When orthorhombic Ag$_{2}$SiSe$_{3}$ (Cmc2$_{1}$) is calculated with rMS-RPBEl, the enthalpy of formation is -0.18 eV per atom.